First-principles data

Ce3GaS6 (space group Cmc2_1) / r2SCAN meta-GGA / valence band edge splitting ΔE_v between spin channels: 1.54 eV / conduction band edge splitting ΔE_c between spin channels: 0.35 eV